ScVGe (I4/mmm, #139) was studied in PBEsol, where its theoretical density equals 5.64 g/cc and its electronic density of states at the Fermi level N(E_F) equals 1.26 per eV per atom.

Within HSE06, RbNa5O3 (P4/nmm) is found to have a calculated min. direct gap of 3.16 eV.

SrBiO2Cl (P4/mmm, #123) was studied in r2SCAN+rVV10, where its theoretical density equals 6.18 g/cc, its E_compound − E_competing phases equals 100 meV per atom and its energy of cohesion equals 4.50 eV/atom.

Within r2SCAN, kesterite Cu2ZnSiS4 (I-4) is found to have a magnetic moment of 0.00 μB per atom.